DFT results

Formula & System & Method & Remark & Result \\
\hline
Cd-doped polar orthorhombic Hf₀.₅Zr₀.₅O₂ (Pca2₁) with Cd on 9.38% of cation sites and charge-compensating vacancies on 4.69% of O sites & zero stress, one Zr₁₅Hf₁₄Cd₃O₆₁ special quasirandom structure (SQS) & r2SCAN+rVV10 & the polar phase is strongly distorted; a more distorted form of the stress-free polar phase is lower & effective coordination number (ECN) of Cd 5.9; average bond length l_av of Cd 2.297 Å; effective coordination number (ECN) of Hf 6.5; average bond length l_av of Hf 2.122 Å; effective coordination number (ECN) of Zr 6.4; average bond length l_av of Zr 2.135 Å \\
non-polar orthorhombic (Pbcn) HfO2 with Cd on 6.25% of the cation sites and compensating vacancies on 3.12% of the O sites & stress-free, one quasi-random Hf30Cd2O62 cell & r2SCAN+rVV10 & - & effective coordination number (ECN) of Cd 4.9; average bond length l_av of Cd 2.212 Å; effective coordination number (ECN) of Hf 5.7; average bond length l_av of Hf 2.073 Å; effective coordination number (ECN) of O 2.9; average bond length l_av of O 2.078 Å \\
Cd-doped polar orthorhombic HfO₂ (Pca2₁) with Cd on 9.38% of cation sites and charge-compensating vacancies on 4.69% of O sites & zero stress, one Hf₂₉Cd₃O₆₁ special quasirandom structure (SQS) & r2SCAN+rVV10 & - & effective coordination number (ECN) of Cd 5.6; average bond length l_av of Cd 2.269 Å; effective coordination number (ECN) of Hf 6.5; average bond length l_av of Hf 2.123 Å; effective coordination number (ECN) of O 3.4; average bond length l_av of O 2.130 Å \\
cadmium-doped tetragonal ZrO₂ (space group P42/nmc) with Cd on 6.25% of its cation sites and compensating vacancies on 3.12% of its O sites & zero stress, one Zr₃₀Cd₂O₆₂ special quasirandom structure (SQS) & r2SCAN+rVV10 & - & effective coordination number (ECN) of Cd 6.4; average bond length l_av of Cd 2.321 Å; effective coordination number (ECN) of Zr 6.7; average bond length l_av of Zr 2.152 Å; effective coordination number (ECN) of O 3.4; average bond length l_av of O 2.157 Å \\